Calculated properties

## SnGe in No. 119, under biaxial strain of +0.5% in the (110) plane
DFT (LDA) results
V/N: 22.2 Å³/atom